Computed values

Within r2SCAN, an O atom (bonded to 1 In and 2 Ga; 3.53 Å from the defect) at an O vacancy (charge +2; the missing O was bonded to 1 In and 2 Ga; nearest metals Ga at 1.9 Å, In at 2.2 Å, Ga at 2.3 Å, Ga at 3.2 Å and Ga at 3.3 Å) in amorphous InGaO_x (In/Ga = 1/5) (remark: not checked against measurements; a learned potential made the glass; without the cell's charged background, about 0.2 eV higher per unit of positive charge; with the core hole its sign may differ) is found to have an O 1s BE shift (initial state only) vs. mean O BE of the defect-free film of 0.09 eV and a change in the atom's initial-state O 1s binding energy on introducing the defect of -0.12 eV.
Within r2SCAN, an O atom (bonded to 3 In and 1 Ga; 3.59 Å from the defect) at an O vacancy (charge 0; the missing O was bonded to 2 In and 2 Ga; nearest metals In at 2.0 Å, Ga at 2.0 Å, Ga at 2.4 Å, In at 2.9 Å and In at 3.4 Å) in amorphous InGaO_x (In/Ga = 1/1) (remark: not checked against measurements; a learned potential made the glass; with the core hole its sign may differ) is found to have an O 1s BE shift (initial state only) vs. mean O BE of the defect-free film of 0.28 eV and a change in the atom's initial-state O 1s binding energy on introducing the defect of 0.09 eV.
An O atom (bonded to 1 Ga and 2 Zn; to 2 Ga and 2 Zn without the defect; 1.62 Å from the defect) at interstitial H (charge +1; as a hydroxyl; nearest metals Ga at 2.3 Å, Ga at 2.4 Å, Ga at 2.6 Å, Zn at 2.6 Å and Zn at 3.0 Å) in amorphous Ga-Zn oxide (Ga:Zn = 2:1) was studied in r2SCAN (remark: not checked against measurements; a learned potential made the glass; without the cell's charged background, about 0.2 eV higher per unit of positive charge; with the core hole its sign may differ), where its O 1s BE shift (initial state only) vs. mean O BE of the defect-free film equals 0.21 eV and its change in the atom's initial-state O 1s binding energy on introducing the defect equals 0.39 eV.
Within r2SCAN, an O atom (bonded to 1 In and 3 Zn; 3.78 Å from the defect) at an O vacancy holding one H (charge -1; as H on metal; the missing O was bonded to 1 In and 3 Zn; nearest metals Zn at 1.7 Å, Zn at 1.9 Å, In at 2.1 Å, Zn at 2.6 Å and Zn at 2.9 Å) in amorphous InZnO_x (In/Zn = 1/5) (remark: not checked against measurements; a learned potential made the glass; it may ionize in a larger cell; metals trap two of the electrons, and in HSE06 such forms are almost never as stable as charge +1; without the cell's charged background, about 0.2 eV higher per unit of positive charge; with the core hole its sign may differ) is found to have an O 1s BE shift (initial state only) vs. mean O BE of the defect-free film of 0.22 eV and a change in the atom's initial-state O 1s binding energy on introducing the defect of -0.24 eV.
Within r2SCAN, an O atom (bonded to 1 In, 1 Ga and 1 Zn; 2.69 Å from the defect) at an O vacancy holding two H (charge +2; as one H on metal and a hydroxyl; the missing O was bonded to 2 In and 2 Zn; nearest metals In at 1.9 Å, Zn at 2.1 Å, Zn at 2.2 Å, Ga at 3.1 Å and In at 3.2 Å) in a-InGaZnO (In:Ga:Zn = 1:1:4) (remark: not checked against measurements; a learned potential made the glass; without the cell's charged background, about 0.2 eV higher per unit of positive charge; with the core hole its sign may differ) is found to have an O 1s BE shift (initial state only) vs. mean O BE of the defect-free film of -0.25 eV and a change in the atom's initial-state O 1s binding energy on introducing the defect of -0.12 eV.
Within r2SCAN, an O atom (bonded to 3 Ga; 2.80 Å from the defect) at an O vacancy holding one H (charge -1; as H on metal; the missing O was bonded to 3 Ga; nearest metals Ga at 1.4 Å, Ga at 1.5 Å, Ga at 2.6 Å, Ga at 2.8 Å and Ga at 3.4 Å) in amorphous Ga2O3 (remark: not checked against measurements; a learned potential made the glass; the structure isn't a minimum in HSE06; metals trap two of the electrons; without the cell's charged background, about 0.2 eV higher per unit of positive charge; with the core hole its sign may differ) is found to have an O 1s BE shift (initial state only) vs. mean O BE of the defect-free film of 0.40 eV and a change in the atom's initial-state O 1s binding energy on introducing the defect of 0.30 eV.
An O atom (bonded to 1 In, 1 Ga and 2 Zn; 3.03 Å from the defect) at an O vacancy (charge +2; the missing O was bonded to 4 In; nearest metals In at 2.3 Å, In at 2.4 Å, In at 2.4 Å, Zn at 2.8 Å and In at 3.3 Å) in a-InGaZnO (In:Ga:Zn = 1:1:2) was studied in r2SCAN (remark: not checked against measurements; a learned potential made the glass; includes a lasting rearrangement of the glass; without the cell's charged background, about 0.2 eV higher per unit of positive charge; with the core hole its sign may differ), where its O 1s BE shift (initial state only) vs. mean O BE of the defect-free film equals -0.07 eV and its change in the atom's initial-state O 1s binding energy on introducing the defect equals 0.19 eV.
An O atom (bonded to 1 Ga and 3 Zn; to 3 Zn without the defect; 2.62 Å from the defect) at interstitial H (charge -1; as a hydroxyl; nearest metals Zn at 2.5 Å, Ga at 2.5 Å, Zn at 2.5 Å, Ga at 2.7 Å and Zn at 3.0 Å) in a-InGaZnO (In:Ga:Zn = 1:3:6) was studied in r2SCAN (remark: not checked against measurements; a learned potential made the glass; metals trap two of the electrons, and in HSE06 such forms are almost never as stable as charge +1; includes a lasting rearrangement of the glass; without the cell's charged background, about 0.2 eV higher per unit of positive charge; with the core hole its sign may differ), where its O 1s BE shift (initial state only) vs. mean O BE of the defect-free film equals -0.22 eV and its change in the atom's initial-state O 1s binding energy on introducing the defect equals 0.43 eV.
Within r2SCAN, an O atom (bonded to 1 Ga and 3 Zn; 2.63 Å from the defect) at an O vacancy (charge 0; the missing O was bonded to 1 Ga and 3 Zn; nearest metals Zn at 1.6 Å, Zn at 1.7 Å, Ga at 1.8 Å, Zn at 2.3 Å and Zn at 3.5 Å) in amorphous GaZnO_x (Ga/Zn = 1/2) (remark: not checked against measurements; a learned potential made the glass; with the core hole its sign may differ) is found to have an O 1s BE shift (initial state only) vs. mean O BE of the defect-free film of 0.70 eV and a change in the atom's initial-state O 1s binding energy on introducing the defect of 0.20 eV.
An O atom (bonded to 1 In and 2 Ga; 2.97 Å from the defect) at interstitial H (charge +1; as a hydroxyl; nearest metals Zn at 2.4 Å, Zn at 2.5 Å, In at 2.5 Å, Ga at 2.7 Å and In at 2.7 Å) in amorphous In-Ga-Zn oxide (In:Ga:Zn = 2:1:3) was studied in r2SCAN (remark: not checked against measurements; a learned potential made the glass; includes a lasting rearrangement of the glass; without the cell's charged background, about 0.2 eV higher per unit of positive charge; with the core hole its sign may differ), where its O 1s BE shift (initial state only) vs. mean O BE of the defect-free film equals -0.02 eV and its change in the atom's initial-state O 1s binding energy on introducing the defect equals -0.05 eV.
Within r2SCAN, an O atom (bonded to 1 In and 2 Ga; 3.83 Å from the defect) at interstitial H (charge +1; as a hydroxyl; nearest metals Ga at 2.4 Å, Ga at 2.5 Å, In at 3.0 Å, Ga at 3.2 Å and Ga at 3.3 Å) in amorphous InGaO_x (In/Ga = 1/2) (remark: not checked against measurements; a learned potential made the glass; includes a lasting rearrangement of the glass; without the cell's charged background, about 0.2 eV higher per unit of positive charge; with the core hole its sign may differ) is found to have an O 1s BE shift (initial state only) vs. mean O BE of the defect-free film of 0.38 eV and a change in the atom's initial-state O 1s binding energy on introducing the defect of 0.26 eV.
An O atom (bonded to 1 In and 2 Ga; 3.70 Å from the defect) at interstitial H (charge -1; as a hydroxyl; nearest metals Ga at 2.3 Å, Ga at 2.4 Å, In at 2.7 Å, In at 2.8 Å and In at 3.0 Å) in a-InGaZnO (In:Ga:Zn = 2:3:1) was studied in r2SCAN (remark: not checked against measurements; a learned potential made the glass; metals trap two of the electrons, and in HSE06 such forms are almost never as stable as charge +1; includes a lasting rearrangement of the glass; without the cell's charged background, about 0.2 eV higher per unit of positive charge; with the core hole its sign may differ), where its O 1s BE shift (initial state only) vs. mean O BE of the defect-free film equals -0.26 eV and its change in the atom's initial-state O 1s binding energy on introducing the defect equals -0.03 eV.
Within r2SCAN, an O atom (bonded to 1 In and 2 Zn; to 2 In and 2 Zn without the defect; 3.21 Å from the defect) at interstitial H (charge -1; as H on metal; nearest metals Zn at 1.6 Å, Zn at 1.9 Å, In at 2.2 Å, Zn at 3.0 Å and In at 3.4 Å) in amorphous InZnO_x (In/Zn = 1/2) (remark: not checked against measurements; a learned potential made the glass; usually not the lowest form at this charge; without the cell's charged background, about 0.2 eV higher per unit of positive charge; with the core hole its sign may differ) is found to have an O 1s BE shift (initial state only) vs. mean O BE of the defect-free film of -0.23 eV and a change in the atom's initial-state O 1s binding energy on introducing the defect of -0.14 eV.
Within r2SCAN, an O atom (bonded to 3 In and 1 Ga; 2.82 Å from the defect) at interstitial H (charge -1; as H on metal; nearest metals Ga at 1.5 Å, In at 2.3 Å, Ga at 3.4 Å, Ga at 3.7 Å and Zn at 3.8 Å) in amorphous In-Ga-Zn oxide (In:Ga:Zn = 3:2:1) (remark: not checked against measurements; a learned potential made the glass; usually not the lowest form at this charge; includes a lasting rearrangement of the glass; without the cell's charged background, about 0.2 eV higher per unit of positive charge; with the core hole its sign may differ) is found to have an O 1s BE shift (initial state only) vs. mean O BE of the defect-free film of -0.11 eV and a change in the atom's initial-state O 1s binding energy on introducing the defect of 0.00 eV.
An O atom (bonded to 1 In and 3 Zn; 3.35 Å from the defect) at interstitial H (charge +1; as a hydroxyl; nearest metals Zn at 2.5 Å, In at 2.6 Å, In at 2.7 Å, Zn at 2.9 Å and In at 3.1 Å) in a-InGaZnO (In:Ga:Zn = 2:1:2) was studied in r2SCAN (remark: not checked against measurements; a learned potential made the glass; without the cell's charged background, about 0.2 eV higher per unit of positive charge; with the core hole its sign may differ), where its O 1s BE shift (initial state only) vs. mean O BE of the defect-free film equals -0.19 eV and its change in the atom's initial-state O 1s binding energy on introducing the defect equals 0.08 eV.
An O atom (bonded to 2 Ga and 1 Zn; 3.18 Å from the defect) at an O vacancy holding one H (charge +1; as H on metal; the missing O was bonded to 3 Ga; nearest metals Ga at 1.6 Å, Ga at 1.9 Å, Ga at 3.0 Å, Ga at 3.2 Å and Ga at 3.6 Å) in amorphous GaZnO_x (Ga/Zn = 5/1) was studied in r2SCAN (remark: not checked against measurements; a learned potential made the glass; includes a lasting rearrangement of the glass; without the cell's charged background, about 0.2 eV higher per unit of positive charge; with the core hole its sign may differ), where its O 1s BE shift (initial state only) vs. mean O BE of the defect-free film equals -0.08 eV and its change in the atom's initial-state O 1s binding energy on introducing the defect equals 0.22 eV.